DFT results

Q: What does PET-OMat-S (machine-learned potential) give for TiAu9 (space group C2/m)?
A: The K_0 is 135 GPa.

Task: estimate the HSE12 result for MgPd4Zn3 (space group P4/mmm).
Answer: K_0 133 GPa